When tetragonal scandium tantalum germanide ScTaGe [I4/mmm] is calculated with r2SCAN, the Sc 3d partial density of states at the Fermi level per eV per Sc atom is 0.85, the Ta 5d partial density of states at the Fermi level per eV per Ta atom is 0.74, the Ge 4s partial density of states at the Fermi level per eV per Ge atom is 0.008 and the Ge 4p partial density of states at the Fermi level per eV per Ge atom is 0.24.

We ran r2SCAN on cubic La3Ir4Sn13 intermetallic [Pm-3n] and found that its La 5d partial density of states at the Fermi level per eV per La atom is 0.37, its La 4f partial density of states at the Fermi level per eV per La atom is 0.099, its Ir 5d partial density of states at the Fermi level per eV per Ir atom is 0.20, its Sn 5s partial density of states at the Fermi level per eV per Sn atom is 0.045 and its Sn 5p partial density of states at the Fermi level per eV per Sn atom is 0.29.

When hexagonal tin niobium sulfide SnNb3S6 [P6_322] is calculated with r2SCAN, the Sn 5s partial density of states at the Fermi level per eV per Sn atom is 0.028, the Sn 5p partial density of states at the Fermi level per eV per Sn atom is 0.074, the Nb 4d partial density of states at the Fermi level per eV per Nb atom is 0.74 and the S 3p partial density of states at the Fermi level per eV per S atom is 0.081.

We ran r2SCAN on tetragonal RhPtCu6 intermetallic [P4/mmm] and found that its Rh 4d partial density of states at the Fermi level per eV per Rh atom is 1.52, its Pt 5d partial density of states at the Fermi level per eV per Pt atom is 0.49 and its Cu 3d partial density of states at the Fermi level per eV per Cu atom is 0.31.

When Sr8PtIn2 [C2/m] is calculated with r2SCAN, the Sr 4d partial density of states at the Fermi level per eV per Sr atom is 0.62, the Pt 5d partial density of states at the Fermi level per eV per Pt atom is 0.092, the In 5s partial density of states at the Fermi level per eV per In atom is 0.019 and the In 5p partial density of states at the Fermi level per eV per In atom is 0.72.

We ran r2SCAN+rVV10 on tetragonal niobium telluride Nb2Te [P4/nmm] and found that its Nb 4d partial density of states at the Fermi level per eV per Nb atom is 0.93, its Te 5s partial density of states at the Fermi level per eV per Te atom is 0.028 and its Te 5p partial density of states at the Fermi level per eV per Te atom is 0.22.

When tetragonal La2PdGa3Al4 intermetallic [P-4m2] is calculated with r2SCAN, the La 5d partial density of states at the Fermi level per eV per La atom is 0.59, the La 4f partial density of states at the Fermi level per eV per La atom is 0.094, the Pd 4d partial density of states at the Fermi level per eV per Pd atom is 0.19, the Ga 4s partial density of states at the Fermi level per eV per Ga atom is 0.029, the Ga 4p partial density of states at the Fermi level per eV per Ga atom is 0.19 and the Al 3p partial density of states at the Fermi level per eV per Al atom is 0.22.

We ran r2SCAN on tetragonal AsSc4Se3 [I4/mmm] and found that its Sc 3d partial density of states at the Fermi level per eV per Sc atom is 0.80, its As 4s partial density of states at the Fermi level per eV per As atom is 0.003, its As 4p partial density of states at the Fermi level per eV per As atom is 0.057 and its Se 4p partial density of states at the Fermi level per eV per Se atom is 0.053.

We ran r2SCAN on tetragonal Pt4CuZn5 intermetallic [P4/mmm] and found that its Pt 5d partial density of states at the Fermi level per eV per Pt atom is 0.20, its Cu 3d partial density of states at the Fermi level per eV per Cu atom is 0.067 and its Zn 3d partial density of states at the Fermi level per eV per Zn atom is 0.009.

When orthorhombic rhodium niobium oxide RhNbO4 [Cmmm] is calculated with r2SCAN, the Rh 4d partial density of states at the Fermi level per eV per Rh atom is 0.35, the Nb 4d partial density of states at the Fermi level per eV per Nb atom is 0.17 and the O 2p partial density of states at the Fermi level per eV per O atom is 0.061.

When tetragonal scandium rhodium copper silicide ScRhCuSi2 [I-4m2] is calculated with r2SCAN, the Sc 3d partial density of states at the Fermi level per eV per Sc atom is 0.91, the Rh 4d partial density of states at the Fermi level per eV per Rh atom is 0.82, the Cu 3d partial density of states at the Fermi level per eV per Cu atom is 0.24 and the Si 3p partial density of states at the Fermi level per eV per Si atom is 0.36.

When tetragonal AgZnSn intermetallic [I4/mmm] is calculated with r2SCAN, the Ag 4d partial density of states at the Fermi level per eV per Ag atom is 0.034, the Zn 3d partial density of states at the Fermi level per eV per Zn atom is 0.004, the Sn 5s partial density of states at the Fermi level per eV per Sn atom is 0.070 and the Sn 5p partial density of states at the Fermi level per eV per Sn atom is 0.38.

We ran r2SCAN on Mg2TiRh3 [P4/mmm] and found that its Ti 3d partial density of states at the Fermi level per eV per Ti atom is 0.35 and its Rh 4d partial density of states at the Fermi level per eV per Rh atom is 0.34.

We ran r2SCAN on tetragonal NdAu2Al2 intermetallic [P4/nmm] and found that its Nd 5d partial density of states at the Fermi level per eV per Nd atom is 0.98, its Au 5d partial density of states at the Fermi level per eV per Au atom is 0.10 and its Al 3p partial density of states at the Fermi level per eV per Al atom is 0.40.

When tetradymite-type Hf2PTe2 [R-3m] is calculated with r2SCAN+rVV10, the Hf 5d partial density of states at the Fermi level per eV per Hf atom is 0.46, the P 3p partial density of states at the Fermi level per eV per P atom is 0.075, the Te 5s partial density of states at the Fermi level per eV per Te atom is 0.006 and the Te 5p partial density of states at the Fermi level per eV per Te atom is 0.18.

When Mg4Pd3Ag [R-3m] is calculated with r2SCAN, the Pd 4d partial density of states at the Fermi level per eV per Pd atom is 0.16 and the Ag 4d partial density of states at the Fermi level per eV per Ag atom is 0.039.

When tetragonal Sr2CaMg2 intermetallic [P4/mbm] is calculated with r2SCAN, the Sr 4d partial density of states at the Fermi level per eV per Sr atom is 1.17 and the Ca 3d partial density of states at the Fermi level per eV per Ca atom is 0.64.

When orthorhombic scandium iridium carbide Sc3IrC4 [Immm] is calculated with r2SCAN, the Sc 3d partial density of states at the Fermi level per eV per Sc atom is 0.32, the Ir 5d partial density of states at the Fermi level per eV per Ir atom is 0.44 and the C 2p partial density of states at the Fermi level per eV per C atom is 0.19.

We ran r2SCAN on orthorhombic molybdenum iron silicide MoFe14Si [Cmmm] and found that its Mo 4d partial density of states at the Fermi level per eV per Mo atom is 0.86, its Fe 3d partial density of states at the Fermi level per eV per Fe atom is 0.52 and its Si 3p partial density of states at the Fermi level per eV per Si atom is 0.16.

We ran r2SCAN on tetragonal Hf2RuAu intermetallic [P4/mmm] and found that its Hf 5d partial density of states at the Fermi level per eV per Hf atom is 0.81, its Ru 4d partial density of states at the Fermi level per eV per Ru atom is 0.28 and its Au 5d partial density of states at the Fermi level per eV per Au atom is 0.13.

We ran r2SCAN on V5Rh4Pd [P4/mmm] and found that its V 3d partial density of states at the Fermi level per eV per V atom is 1.26, its Rh 4d partial density of states at the Fermi level per eV per Rh atom is 0.38 and its Pd 4d partial density of states at the Fermi level per eV per Pd atom is 0.17.

We ran r2SCAN on orthorhombic MnPd5Au6 intermetallic [Immm] and found that its Mn 3d partial density of states at the Fermi level per eV per Mn atom is 0.11, its Pd 4d partial density of states at the Fermi level per eV per Pd atom is 0.29 and its Au 5d partial density of states at the Fermi level per eV per Au atom is 0.11.

When tetragonal ScPtAl5 intermetallic [P4/mmm] is calculated with r2SCAN, the Sc 3d partial density of states at the Fermi level per eV per Sc atom is 0.53, the Pt 5d partial density of states at the Fermi level per eV per Pt atom is 0.14 and the Al 3p partial density of states at the Fermi level per eV per Al atom is 0.20.

We ran r2SCAN on Pt2FeAl [Pmmn] and found that its Pt 5d partial density of states at the Fermi level per eV per Pt atom is 0.23, its Fe 3d partial density of states at the Fermi level per eV per Fe atom is 0.71 and its Al 3p partial density of states at the Fermi level per eV per Al atom is 0.21.